gaseous InH3(py) (name: trihydrido(pyridine)indium) was studied in ωB97M-V//ωB97X-D3(BJ), where its H 1s share of the orbital emptied by vertical ionization equals 66 %, its In 5p share of the orbital emptied by vertical ionization equals 27 % and its root-mean-square radius of the orbital emptied by vertical ionization equals 1.9 Å.
Within ωB97M-V//ωB97X-D3(BJ), gaseous ZnH2 (name: zinc dihydride) is found to have a H 1s share of the orbital emptied by vertical ionization of 96 %, a share of the orbital emptied by vertical ionization that lies outside the free atoms' occupied shells of 4 % and a root-mean-square radius of the orbital emptied by vertical ionization of 1.7 Å.
gaseous InH3(PH3) (name: trihydrido(phosphine)indium) was studied in ωB97M-V//ωB97X-D3(BJ), where its H 1s share of the orbital emptied by vertical ionization equals 67 %, its In 5p share of the orbital emptied by vertical ionization equals 28 % and its root-mean-square radius of the orbital emptied by vertical ionization equals 1.8 Å.